| compound | space group | method | net magnetic moment μ [μ_B/atom] |
|---|---|---|---|
| WNiB2 | P21/m | DFT-r2SCAN | 0.0 |
| CsSbI₄ | Cmcm | DFT-r2SCAN | 0.0 |